Simulation summary

1. alpha-cristobalite GeO₂ [P4₁2₁2]: r2SCAN CBM effective mass 0.44 m_0
2. BScN₂ [P3̄m1]: r2SCAN+rVV10 CBM effective mass 0.84 m_0
3. MnZnGa₄O₈ [F4̄3m]: PBEsol CBM effective mass 0.21 m_0
4. layered perovskite K₂SrTa₂O₇: HSE06 CBM effective mass 0.44 m_0
5. Li₂SnGeTe₄ [Cm]: PBEsol CBM effective mass 0.37 m_0
6. Cs₅AgAs₂ [R3̄m]: PBEsol CBM effective mass 0.20 m_0
7. KAuH₃ [I4/mmm]: PBEsol (remark: doubtful) CBM effective mass 0.17 m_0
8. C₁₈H₂₂As₂O₄ [P1̄]: r2SCAN+D3(BJ) CBM effective mass 2.92 m_0
9. C₆H₃F₃ [C2/c], pressure: 3 GPa: HSE12 CBM effective mass 2.37 m_0
10. Al₂Ga₂SSe₅ [Cm]: rev-vdW-DF2 (remark: doubtful) CBM effective mass 0.32 m_0
11. Al5InP2As4 [P3m1]: revTPSS CBM effective mass 0.32 m_0
12. Pb2SnZr3O9 [P4/mmm], on the lattice of Pb2SnTi3O9: LDA (remark: doubtful) CBM effective mass 0.24 m_0
13. BrI [Cmcm]: rev-vdW-DF2 (remark: doubtful: it relaxed to a cell whose proportions differ from the given one's by over 8%) CBM effective mass 0.74 m_0
14. CuMnO₂ [P1̄], +1% [100] uniaxial strain: PBEsol CBM effective mass 0.91 m_0
15. Fr₂KScCl₆ [Fm3̄m]: r2SCAN (remark: doubtful) CBM effective mass 2.69 m_0
16. Hf2PtS6 [P-3m1]: LDA CBM effective mass 0.54 m_0
17. ScCsSe₂ [R3̄m]: PBEsol+SOC CBM effective mass 0.49 m_0
18. cubic CsPbBr₃, +1% axial strain along [110] at fixed cross-section: SCAN CBM effective mass 0.22 m_0
19. BaCF [C2/m], +3% [100]/[010] shear strain: N12 CBM effective mass 0.96 m_0
20. ScZrTaO6 [P42nm], +1.5% shear strain between [001] and [110]: mBEEF CBM effective mass 1.64 m_0
21. K₂CuC₂O₆ [Fdd2], pressure: 3 GPa: HSE06 (remark: doubtful) CBM effective mass 8.67 m_0
22. WSSe [P6̄m2], +1% biaxial strain parallel to (0001), zero out-of-plane strain: GLLB-SC CBM effective mass 0.41 m_0
23. HfSn₂SSe₅ [P3m1], +1.5% axial strain along [11̄00] at fixed cross-section: vdW-DF (remark: doubtful: the differences between the cells may be largely numerical noise or rounding) CBM effective mass 0.44 m_0
24. GaAl4N5 [I4/m], -4.5% uniaxial strain along [100], other dimensions held: mBJ CBM effective mass 0.43 m_0
25. C₄H₄FN₃O [P2₁/c], pressure: 4 GPa: rVV10 (remark: doubtful) CBM effective mass 3.67 m_0
26. Sc₃BiO₇ [Cmcm], in the Y₃BiO₇ lattice: r2SCAN CBM effective mass 0.70 m_0
27. Na2ScAsSe2S2 [P2/m]: r2SCAN (remark: doubtful) CBM effective mass 0.29 m_0
28. N-Nb₂O₅, biaxially strained by -1.2% in the (001) plane: BEEF-vdW CBM effective mass 0.74 m_0 [measured: unstrained Nb2O5 (phase not stated): electron mass 3 m_e (density-of-states)]
29. Cd5HgSTe5 [Pmm2]: r2SCAN CBM effective mass 0.07 m_0
30. SiGeO4 [P21/c]: PBEsol CBM effective mass 0.36 m_0
31. ordered Mg₀.₅Zn₀.₅O [P3m1], +3% axial strain along [112̄0] at fixed cross-section: LDA+U CBM effective mass 0.27 m_0
32. C2H6Zn [P21/c]: r2SCAN+D3(BJ) CBM effective mass 1.07 m_0